First-principles data

beta-Ga2O3 [C2/m], Ca on Ga's site, charge 0, spin 1/2, on the Ga site with 6 O at a mean 2.00 Å, about C1 symmetry, nucleus: Ca with 6 O at 2.14 to 2.32 Å, part of the defect, 2.32 Å from the atom with the most spin | HSE | quadrupole coupling eQVzz/h of ⁴³Ca -3.97 MHz | field-gradient asymmetry η 0.40 | net spin on the atom (in its Voronoi cell) -0.001 electrons | net s spin on the atom (in its PAW sphere) -0.001 electrons | net d spin on the atom (in its PAW sphere) -0.001 electrons
wurtzite AlN [P63mc], Ca on Al's site next to Mg on Al's site, charge -1, spin 1/2, about Cs symmetry, nucleus: Ca with 5 N at 2.18 to 2.89 Å, part of the defect, 2.19 Å from the atom with the most spin | PBEsol on HSE06 geometries | quadrupole coupling eQVzz/h of ⁴³Ca -2.69 MHz | net spin on the atom (in its Voronoi cell) 0.046 electrons
corundum (Al2O3), nearest-neighbor Ca_Al–F_O pair, charge -1, spin 1/2, about C1 symmetry, nucleus: Ca with 5 O at 2.08 to 2.36 Å and 1 F at 2.09 Å, part of the defect, 3.23 Å from the atom with the most spin | DD-PBE0 on HSE06 geometries (remark: this charge is never the stable one) | quadrupole coupling eQVzz/h of ⁴³Ca -5.55 MHz | net spin on the atom (in its Voronoi cell) 0.117 electrons
cubic Y2O3 [Ia-3], Ca on Y's site next to Zr on Y's site, charge -1, spin 1/2, on the Y site with 6 O at a mean 2.28 Å and the Y site with 6 O at a mean 2.28 Å, about C1 symmetry, nucleus: Ca with 6 O at 2.35 to 2.44 Å, part of the defect, 3.57 Å from the atom with the most spin | PBEsol on HSE06 geometries | quadrupole coupling eQVzz/h of ⁴³Ca -3.92 MHz | net spin on the atom (in its Voronoi cell) 0.001 electrons
wurtzite GaN [P63mc], Ca on Ga's site next to Mg on Ga's site, charge -1, spin 1/2, about Cs symmetry, nucleus: Ca with 4 N at 2.21 to 2.26 Å, part of the defect, 2.23 Å from the atom with the most spin | PBEsol on HSE06 geometries | quadrupole coupling eQVzz/h of ⁴³Ca -1.99 MHz | net spin on the atom (in its Voronoi cell) 0.040 electrons
monoclinic HfO2, nearest-neighbor Ca_Hf–Nb_Hf pair, charge 0, spin 1/2, about C1 symmetry, nucleus: Ca with 7 O at 2.21 to 2.40 Å, part of the defect, 2.27 Å from the atom with the most spin | PBEsol on HSE06 geometries (remark: this charge is never the stable one) | quadrupole coupling eQVzz/h of ⁴³Ca -1.52 MHz | net spin on the atom (in its Voronoi cell) -0.001 electrons